Computed values

## Cs1 Ga1 H3 in P-1, #2
DD-r2SCANH with spin-orbit coupling results
bandgap difference (lowest direct − fundamental, DD-r2SCANH): 0.10 eV

## ordered Zr0.5Ti0.5SnO3 in R3, #146
DD-r2SCANH with spin-orbit coupling results
bandgap difference (lowest direct − fundamental, DD-r2SCANH): 0.44 eV

## YAg5Te4 in P2/c
DD-r2SCANH with spin-orbit coupling results
bandgap difference (lowest direct − fundamental, DD-r2SCANH): 0.00 eV

## O9 Sb8 in R3m, #160
DD-r2SCANH with spin-orbit coupling results
bandgap difference (lowest direct − fundamental, DD-r2SCANH): 0.25 eV

## Ag2GaAlO4 in Pc
DD-r2SCANH with spin-orbit coupling results
bandgap difference (lowest direct − fundamental, DD-r2SCANH): 0.12 eV

## Al1 Cd1 Sb1 Se1 in R3m, #160
DD-r2SCANH with spin-orbit coupling results
bandgap difference (lowest direct − fundamental, DD-r2SCANH): 0.00 eV

## AgGa5Se8 in P-4
DD-r2SCANH with spin-orbit coupling results
bandgap difference (lowest direct − fundamental, DD-r2SCANH): 0.00 eV

## Cd1 Pb2 S3 in P-3m1, #164
DD-r2SCANH with spin-orbit coupling results
bandgap difference (lowest direct − fundamental, DD-r2SCANH): 0.01 eV

## Ca2BN2H in P21/m
DD-r2SCANH results
bandgap difference (lowest direct − fundamental, DD-r2SCANH): 0.00 eV

## B3ON2F in Pnma
DD-r2SCANH results
bandgap difference (lowest direct − fundamental, DD-r2SCANH): 0.01 eV

## Cu1 Sb1 Sr3 Te2 in P63/mmc, #194
DD-r2SCANH with spin-orbit coupling results
bandgap difference (lowest direct − fundamental, DD-r2SCANH): 0.83 eV

## Ba2 Ga1 Ho1 Se5 in Cmc21, #36
DD-r2SCANH results
remark: 4f levels left out
bandgap difference (lowest direct − fundamental, DD-r2SCANH): 0.00 eV